Simulation summary

WC gives ZrTi$_5$O$_6$ (P-6, No. 174) (remark: doubtful: it includes the strain energy of another functional's geometry) a formation energy referenced to the P-62m phases of TiO and ZrO of 21.88 meV atom⁻¹.